otherwise bare Si(001)-(2×1) strained −1.5% in plane, reaction SiH2Cl* → SiH2* + Cl* (decomposition of an adsorbed fragment; the group's Cl moves to a surface Si atom that is three or more bonds from its site, and its Si atom bonds to a surface Si atom that is two bonds from its site) at the two atoms of one dimer (Si-SiH2Cl and Si-Cl), 2.29 nm² cell; rev-vdW-DF2//r2SCAN+rVV10 (remark: r2SCAN+rVV10 missed its lab check on barriers; a state with two lone dangling bonds may have a lower, spin-polarized form; the reference surface relaxed to a lower form); forward reaction barrier, Ea,fwd: 0.42 eV; reverse activation barrier Ea(rev): 0.67 eV